First-principles data

| crystal | case | method | remark | ground-state QTAIM charge of Ga [e] | Ga Bader charge (core-hole state, incl. hole charge) [e] |
|---|---|---|---|---|---|
| bare GaN (10-10) substrate | surface Ga atom (bonded to 3 N, and to Cl of the adsorbate; level with the adsorbate-free surface's top heavy atom) beside reacted MoO2Cl2 (split into ClMoO2 (on Ga and N) and Cl (on Ga)), coverage 1.01 per nm² | r2SCAN on r2SCAN+rVV10 geometries | other products may be lower | 1.63 | 1.94 |